Computed values

At the r2SCAN level, AgInGeS4 in I-4 shows a mean atoms-in-molecules (AIM) basin volume for Ag of 22.1 Å^3, a mean atoms-in-molecules (AIM) basin volume for In of 18.6 Å^3, a mean atoms-in-molecules (AIM) basin volume for Ge of 13.1 Å^3 and a mean atoms-in-molecules (AIM) basin volume for S of 27.7 Å^3. At the r²SCAN+U level, MgFeCrO4 (magnesium iron chromium oxide) in Imma shows a mean atoms-in-molecules (AIM) basin volume for Mg of 5.3 Å^3, a mean atoms-in-molecules (AIM) basin volume for Fe of 7.5 Å^3, a mean atoms-in-molecules (AIM) basin volume for Cr of 7.6 Å^3 and a mean atoms-in-molecules (AIM) basin volume for O of 13.5 Å^3. At the r2SCAN level, TiPd3Cu in Cmcm shows an imaginary part of the interband dielectric function at 0.5 eV of 61, an imaginary part of the interband dielectric function at 0.75 eV of 31, an imaginary part of the interband dielectric function at 1 eV of 33, an imaginary part of the interband dielectric function at 1.25 eV of 33, an imaginary part of the interband dielectric function at 1.5 eV of 35 and an imaginary part of the interband dielectric function at 2 eV of 30. According to r²SCAN+U, Ca2CuIrO6 (calcium copper iridium oxide) in P-1 has a mean atoms-in-molecules (AIM) basin volume for Ca of 11.2 Å^3, a mean atoms-in-molecules (AIM) basin volume for Cu of 9.1 Å^3, a mean atoms-in-molecules (AIM) basin volume for Ir of 10.5 Å^3 and a mean atoms-in-molecules (AIM) basin volume for O of 12.2 Å^3. According to r2SCAN, the Ti-Mo-In compound Ti3MoIn2 in Cmmm has a C11 of 230 GPa, a C12 of 53.6 GPa, a C13 of 104 GPa, a C22 of 233 GPa, a C23 of 107 GPa and a C33 of 159 GPa. According to r2SCAN, the V-Ga-Al compound VGa12Al6 in R-3 has a mean atoms-in-molecules (AIM) charge on V of 0.48 e, a mean atoms-in-molecules (AIM) charge on Ga of -0.46 e and a mean atoms-in-molecules (AIM) charge on Al of 0.84 e. At the r²SCAN with spin–orbit coupling level, the Fe-Ni-Sn compound Fe4Ni15Sn in P4/mmm shows a total spin magnetisation (μ₀M_spin) of 1.15 T. At the r2SCAN level, the Sr-Ag-In compound SrAg3In in Cm shows a size of the In NMR quadrupolar coupling C_Q of 163 MHz and an In NQR frequency ν_NQR (highest line) of 26.5 MHz.